DFT results

With HSE06, we obtain for a gallium dangling bond back-bonded to three nitrogen atoms near the interface of SiO₂ on polar GaN faces (0.7 Å into the GaN from interface 1, the Ga face, (0001), of GaN against SiO2, total charge 0, reaction: among the atoms of Ga-H + HF, a step that breaks Ga-O and F-H and forms Ga-F and H-H) (remark: one path at one site in one model; the H2 is bound to the site; an end point may not be fully relaxed; the path dips below its end; not checked against measurements) an energy of the final state relative to the neutral passivated site alone and HF in the gas of -0.60 eV.

With r2SCAN on r2SCAN+rVV10 geometries, we obtain for a C atom (bonded to 3 H and N; one of 8 alike) of intact adsorbed Mo(NMe2)4 on amorphous HfO₂ with 6.7 OH groups/nm² (coverage 0.84 per nm²) (remark: one small patch, and a learned potential made the glass; a lower magnetic state wasn't used; at best metastable, as a reacted form is lower) a Bader charge of C (ground state) of 0.38 e, a Bader charge of C (with the core hole, counting its charge) of -0.78 e, an adsorbate's gain of Bader electrons with the core hole (which overstates the charge transfer) of 0.12 and a range of the initial-state C 1s shifts over the like atoms (highest less lowest) of 0.79 eV.

With HSE06, we obtain for the complex formed by zirconium replacing aluminum and magnesium replacing aluminum in w-aluminum nitride (charge -1, spin 1/2, about Cs symmetry, nucleus: Al with 4 N at 1.86 to 1.91 Å, 3.3 Å from the atom with the most spin, mean of 2 alike) a quadrupole coupling eQVzz/h of ²⁷Al of -3.29 MHz, a field-gradient asymmetry η of 0.64, a net spin on the atom (in its Voronoi cell) of 0.012 electrons, a net s spin on the atom (in its PAW sphere) of 0.001 electrons, a net p spin on the atom (in its PAW sphere) of 0.003 electrons and a net d spin on the atom (in its PAW sphere) of 0.002 electrons.

Calculations on an N atom (in a molecule with no bond to the surface; bonded to 2 C) of intact adsorbed 1,2,4-triazole on Si(100)-(2×1), with one OH and one H on each dimer, and every OH on the same side of the row (coverage 0.85 per nm²) with r2SCAN ΔSCF on r2SCAN+rVV10 geometries (remark: the surface is metastable, as it has a lower form) yield a core-level N 1s binding energy (from the vacuum level of the adsorbate-free surface, calibrated to one measured line) of 403.76 eV.

With DD-r2SCAN, we obtain for the complex formed by tungsten replacing hafnium and aluminum replacing zirconium in ordered Hf₀.₅Zr₀.₅O₂ [Pc] (an ordered alloy, in its lowest form at each charge) (remark: the supercell may bias an open shell's anisotropy; not checked against measurements) a slope of the formation energy with tensile biaxial strain in the (001) plane (charge 0) of 195 meV/% and a slope of the formation energy with tensile strain under uniaxial stress along [100] (charge 0) of 44 meV/%.

Calculations on an O atom (of a hydroxyl; neighbours Ga at 1.89 Å (which has 4 O), In at 2.22 Å (6 O); H at 0.970 Å; 0.97 Å from the defect) at an O vacancy holding two H (charge +2; as one H on metal and a hydroxyl; the missing O was bonded to 1 In, 1 Ga and 1 Zn; nearest metals Zn at 1.9 Å, Ga at 1.9 Å, In at 2.3 Å, Ga at 3.3 Å and In at 3.7 Å) in amorphous indium gallium zinc oxide with an atomic ratio of In:Ga:Zn = 3:2:1 with HSE06 ΔSCF on r2SCAN geometries (remark: a learned potential made the glass; without the cell's charged background, about 0.2 eV higher per unit of positive charge) yield a core-level O 1s binding-energy shift (relative to its element's mean in the defect-free film) of 1.95 eV.

With PBEsol, we obtain for the band of the antisymmetric Si-O stretch of O bonded to two Si (one mode per cell) at the reacting site after the step O-H* + SiH3(NiPr2) → O-SiH3* + HNiPr2 on alpha-cristobalite SiO₂ (101) surface carrying 4.9 × 10¹⁴ single silanols/cm² (1.6 nm² cell) (remark: another conformer than in r2SCAN+rVV10; the product may have lower forms) a mean length of the stretching bonds of 1.625 Å.

With HISS, we obtain for missing O atom near the interface of amorphous HfO₂ with amorphous SiO₂, atomistic model 2 (2.6 Å into the amorphous HfO2 from interface 1, total charge 0, reaction: the O vacancy + H2 → 2 H on its cations) (remark: one path at one site in one model; not checked against measurements) a forward barrier of 0.66 eV.

With PBEsol, we obtain for Pca2₁ Hf₀.₅Zr₀.₅O₂ with Mg on 6.25% and W on 6.25% of the cation sites (stress-free, one quasi-random Hf14Zr14Mg2W2O64 cell, uniform polarization reversal through the tetragonal structure) (remark: the same calculation in r2SCAN+rVV10 missed its lab check; the tetragonal structure is distorted; real films switch at far lower fields) an intrinsic coercive field from the path's steepest slope (forward) of 12.0 MV/cm and an intrinsic coercive field from the path's steepest slope (backward) of 11.5 MV/cm.

With RPBE on r2SCAN geometries, we obtain for Na migration by the interstitial mechanism in IrSi [Pnma] (axes b < a < c) (remark: not checked against measurements) a migration barrier (along [010]) of 1.93 eV, a migration barrier (in all three dimensions) of 2.25 eV, a solution energy at the highest saddle (against bulk Na) of 5.06 eV, an energy of the true interstitial above the lowest form, where it takes a host atom's site of 1.23 eV and a migration barrier as a true interstitial, never resting on a host atom's site of 1.02 eV.

Calculations on an ordered monolayer of the phosphonic acid C8H19O3P (R-PO(OH)2 → RPO3* + H2, R = octyl) on clean Ni(111) (3.21 molecules per nm², 1 per cell) with rev-vdW-DF2 (remark: this kind of calculation missed its lab check; such tilts were far too large) yield a tilt of the tails from the surface normal of 57 degrees.

With RPBE//r2SCAN+rVV10, we obtain for the reaction 1/2 F2(g) → F(surface) on O-precovered W(110) (θ_O = 0.5 ML, 2×1, threefold hollows) after F adsorption to a coverage of 7.1 nm⁻² (1.13 nm² cell) (remark: r2SCAN+rVV10 missed its lab check; a rebuilt layer, which a real surface needn't reach) a mean reaction energy (from zero up to this coverage) of -3.20 eV and a mean reaction energy (from 3.5 per nm² up to this coverage) of -3.07 eV.

Calculations on the complex formed by nitrogen replacing oxygen and gallium replacing tin in tetragonal rutile tin dioxide (charge -1, spin 1/2, about C2v symmetry, nucleus: O with 3 Sn at 2.06 to 2.08 Å, 2.97 Å from the atom with the most spin, mean of 4 alike) with r2SCAN on HSE06 geometries yield a quadrupole coupling eQVzz/h of ¹⁷O of 6.24 MHz and a net spin on the atom (in its Voronoi cell) of 0.012 electrons.

With LAK on r2SCAN geometries, we obtain for an O atom (bonded to 2 Ga at 1.79 to 1.83 Å) in amorphous Ga-Zn oxide (Ga:Zn = 5:1) (defect-free, quenched sample 5) (remark: such values missed their lab check; a learned potential made the glass) a quadrupole coupling C_Q of ¹⁷O of -4.68 MHz.

Calculations on AlI3 adsorbed on Al/Sc-terminated Al3Sc(111) precovered with 2.5 acac per nm² (2.03 nm² cell, acac: acetylacetonate) with optB88-vdW//rev-vdW-DF2 (remark: the same calculation in rev-vdW-DF2 missed its lab check on clean surfaces; the layer rearranges into a higher form than its reference, and a lower one may exist; an adsorbed state may be short-lived; the clean surface's cell may differ in width) yield a change in adsorption energy from the clean surface (positive if weaker) of 0.90 eV.

Calculations on Mo-doped Zn₂SnO₄ (P₄₁₂₂), 25% Mo_Sn, 3.1×10²¹ cm⁻³ (periodic array of neutral dopants, at the undoped r2SCAN lattice, no spin-orbit coupling) with HSE06 on r2SCAN geometries (remark: not checked against measurements) yield a magnetic moment per dopant of 2 μB, a magnetic moment on Mo of 1.71 μB and a magnetic moment on Mo's neighbors of 0.07 μB.

Calculations on the removal of one surface atom as H2O(g) on initially bare α-Al2O3(1-102), after adsorbing 8.2 HF per nm² (1.22 nm² cell) with r2SCAN+rVV10 (remark: not checked against measurements; an upper bound) yield a removal energy (at the easiest site found, with any ligands taken from the surface) of 2.92 eV.

Calculations on an O atom (bonded to 3 In at 2.00 to 2.04 Å) in In-Ga-O in the amorphous phase (In:Ga at. ratio 2:1) (defect-free, quenched sample 8) with LAK on r2SCAN geometries (remark: such values missed their lab check; a learned potential made the glass) yield a quadrupole coupling C_Q of ¹⁷O of 4.70 MHz.

Calculations on Zn on Hf's site near the interface of amorphous HfO2 on amorphous In3GaZn2O8 (1.7 Å into the amorphous HfO2 from interface 2, at a site bonded to 6 O) with HISS (remark: one site in one model; involves a charge at which the stack's own anions bond to each other; the same calculation in HSE06 missed its lab check) yield an effective correlation energy U (charge 0) of 1.33 eV.

Calculations on the reaction cyclo[CH2CHCHCHCHCHCHCH]* + O* → cyclo[CCHCH2CHCHCHCHCH]* + OH* on Rh(100) with RPBE//rev-vdW-DF2 yield an activation barrier from the separately adsorbed reactants of 1.08 eV.

With harmonic transition-state theory on optB88-vdW//rev-vdW-DF2, we obtain for the reaction Al(iPr-amd)(CH3)2* → Al(iPr-amd)(CH3)* + CH3* on Al-terminated Ni2Al3(10-11) (iPr-amd: N,N'-diisopropylacetamidinate) (remark: the same calculation in rev-vdW-DF2 missed its lab check on barriers; the barrier may be too low, as DFT didn't follow the whole path; the barrier may be far too high, as the path may not begin at the reactant's lowest pose) a log10 of the forward rate constant in s⁻¹ (200 °C) of 5.7, a log10 of the forward rate constant in s⁻¹ (300 °C) of 7.2, a log10 of the forward rate constant in s⁻¹ (400 °C) of 8.2, a log10 of the backward rate constant in s⁻¹ (300 °C, per site at unit coverages) of -1.2 and a log10 of the reaction probability per collision from the gas (300 °C) of 0.0.

With r2SCAN+rVV10, we obtain for a 4-atom Re cluster on Ta(110) (unreacted with the surface) (remark: this method missed its lab check; the program warned about an electronic state) an energy of the heaped or upright form less the flat-lying form of 2.34 eV.

With r2SCAN+rVV10//rev-vdW-DF2, we obtain for Al(CH₃)₂Cl adsorbed on the Al-terminated (100) face of RuAl after preadsorption of 6.5 CH₃ species per nm² (1.07 nm² cell) (remark: the same calculation in rev-vdW-DF2 missed its lab check on clean surfaces; an adsorbed state may be short-lived; it binds differently on the clean surface) a change in adsorption energy from the clean surface (positive if weaker) of 1.38 eV.

With HSE06 on r2SCAN geometries, we obtain for an O atom (bonded to 1 Ga and 2 Zn; 3.42 Å from the defect) at an O vacancy holding two H (charge +2; as one H on metal and a hydroxyl; the missing O was bonded to 1 In, 1 Ga and 2 Zn; nearest metals Zn at 2.0 Å, Zn at 2.0 Å, In at 2.2 Å, Ga at 2.4 Å and Zn at 3.4 Å) in amorphous In-Ga-Zn oxide (In:Ga:Zn = 1:1:2) (remark: such values missed their lab check; a learned potential made the glass) a quadrupole coupling C_Q of ¹⁷O of 4.64 MHz.

Calculations on an oxygen divacancy in rhombohedral lanthanum aluminate (charge 0, atom: O with 2 Al at 1.89 to 1.92 Å and 4 La at 2.57 to 2.79 Å, 2.7 Å from the defect) with r2SCAN ΔSCF (remark: such values missed their lab check) yield a core-level O 1s binding-energy shift (relative to the perfect crystal) of 0.02 eV, an initial-state part of the O 1s shift (relative to the perfect crystal) of 0.18 eV and a final-state (screening) part of the O 1s shift (relative to the perfect crystal) of -0.16 eV.

Calculations on an In atom (bonded to 6 O at 2.05 to 2.38 Å) in amorphous indium gallium zinc oxide with an atomic ratio of In:Ga:Zn = 2:1:3 (defect-free, quenched sample 7) with r2SCAN with semicore states (remark: such values missed their lab check, which had only other elements; a learned potential made the glass; the sign means little, as η is near 1) yield a quadrupole coupling C_Q of ¹¹⁵In of -156 MHz.

Calculations on the reaction Al(N(CH3)2)Cl* → Al(N(CH3)2)* + Cl* on Al-terminated D023-ZrAl3(110) with rev-vdW-DF2 yield a Al-Cl distance in the transition state (breaking bond) of 3.43 Å, a magnitude of the transition state's imaginary frequency (rigid slab) of 49 cm-1, a net Bader charge on the adsorbate in the transition state of -1.29 e and a zero-point correction to the forward barrier of -0.02 eV.

Calculations on palladium diffusion via vacancies in niobium disilicide (NbSi₂) [P6₂22] (on Si's site, paired with a vacancy of Si) with r2SCAN (remark: not checked against measurements; activation energies built on it missed their lab check) yield a migration barrier (along [001]) of 1.07 eV, a upper bound on the migration barrier (in all three dimensions) of 1.33 eV and a top of the highest hop in which the guest moves (above the lowest guest-vacancy pair) of 1.07 eV.

Calculations on an O atom (neighbours Ga at 1.83 Å (which has 5 O), Ga at 1.88 Å (5 O), Ga at 1.99 Å (6 O); 2.65 Å from the defect) at interstitial H (charge -1; as H on metal; nearest metals Ga at 1.5 Å, In at 2.3 Å, Ga at 3.2 Å, In at 3.3 Å and Ga at 3.3 Å) in amorphous In-Ga oxide (In:Ga = 1:1) with r2SCAN (remark: not checked against measurements; a learned potential made the glass; usually not the lowest form at this charge; without the cell's charged background, about 0.2 eV higher per unit of positive charge; with the core hole its sign may differ) yield an initial-state O 1s binding-energy shift (relative to its element's mean in the defect-free film) of 0.05 eV and an initial-state O 1s binding-energy shift (relative to the same atom without the defect) of -0.67 eV.

Calculations on P-4m2 InAlP₂ with 3.4×10²⁰ Mg atoms/cm³ occupying 3.12% of the Al positions (ordered alloy, periodic array of neutral dopants, at the undoped r2SCAN lattice, no spin-orbit coupling) with TASK on r2SCAN geometries (remark: the same calculation in HSE06 missed its lab check) yield an optical effective mass along c (undoped host with as many holes in rigid bands) of 0.680 m_e and an optical effective mass perpendicular to c (undoped host with as many holes in rigid bands) of 0.540 m_e.

With PBEsol (partly with r2SCAN force constants) + T-matrix and Boltzmann transport, we obtain for the iron interstitial in β-silicon nitride (neutral, 2 unpaired electrons, 1e20 defects/cm³) (remark: the same calculation in r2SCAN missed its lab check; leaves out scattering by the defect's spin or reorientation; this method makes the pure crystal's conductivity far too high; rough, as an atom is too loosely held to be harmonic) a mean phonon-defect scattering rate from the force-constant change alone (2 THz) of 1.4 ns⁻¹, a mean phonon-defect scattering rate from the force-constant change alone (3 THz) of 130 ns⁻¹, a mean phonon-defect scattering rate from the force-constant change alone (4 THz) of 37 ns⁻¹, a mean phonon-defect scattering rate from the force-constant change alone (6 THz) of 77 ns⁻¹, a mean phonon-defect scattering rate from the force-constant change alone (8 THz) of 170 ns⁻¹ and a mean phonon-defect scattering rate from the force-constant change alone (12 THz) of 130 ns⁻¹.

Calculations on Ru(CH₂CHCH₂)₂(ads) → Ru(CH₂CHCH₂)(CH₂CHCH)(ads) + H(ads) on the Ru(0001) surface with harmonic transition-state theory on RPBE//rev-vdW-DF2 yield a log10 of the forward rate constant in s⁻¹ (200 °C) of 10.6, a log10 of the forward rate constant in s⁻¹ (300 °C) of 11.0, a log10 of the forward rate constant in s⁻¹ (400 °C) of 11.3 and a log10 of the backward rate constant in s⁻¹ (300 °C, per site at unit coverages) of 5.5.